DFT results

Compound	Space group	Method	Compression modulus [GPa]	observed
DyF6Y	P321	DFT (r2SCAN)	140	-
Ba2CdN2	I4/mmm	DFT (r2SCAN)	54	-
GeNi2O4	Pnma	r2SCAN+U	151	GeNi2O4 (Fd-3m): bulk modulus 203 GPa
Sc4TaC4	R-3m	DFT (r2SCAN)	105	-
As2Ga3In3Se6	Pm	r2SCAN+rVV10	39	-
NaMgZnAlTe4	I-4	DFT (r2SCAN)	37	-
BaSnZr6	Cmcm	DFT (r2SCAN)	47	-
AlCuPt4	P2/m	DFT (r2SCAN)	226	-
Li17Zn15N16	Cmm2	DFT (r2SCAN)	125	-
CVW	Pna21	DFT (r2SCAN)	307	-
Zr3Ta2C2N2	P-3m1	DFT (r2SCAN)	255	-
Ni2SnTi	P4/mmm	DFT (r2SCAN)	143	-
Au4Bi2Sb3	P63/mmc	r2SCAN+D4	79	-
LaRu3Ta2	P4/mmm	DFT (r2SCAN)	174	-
Ni7O24Ti9	R3	DFT (r2SCAN)	203	-
Bi3SbS6	Pmc21	r2SCAN+rVV10	35	-
Mg3O10W2	P-1	r2SCAN+U	120	-
Fe2O9Te3	Pnma	DFT (r2SCAN)	70	-
Ca4MgTe5	R-3m	r2SCAN+rVV10	43	-
Ba3Ga3Ti2NbO14	P321	DFT (PBEsol)	87	-
KO3Zr4	R-3m	DFT (r2SCAN)	132	-
GeO12Sr4Ti3	P4/mmm	DFT (r2SCAN)	190	-
GaKSe4Si	I222	r2SCAN+rVV10	20	-
Zr4Ta9C11	P1	DFT (r2SCAN)	248	-